Simulation summary

r2SCAN gives the (100) face of SrCu₂O₂ (strontium copper oxide) [I4₁/amd] (a half-occupied layer of Cu termination above SrCuO₂) an outward shift δz of outer Cu atoms with respect to mid-slab of -0.80 angstrom.
As measured, V5O9 (P-1) has a band gap of 0.2 eV. r2SCAN gives Magnéli phase V₅O₉ a computed E_g of 0.00 eV.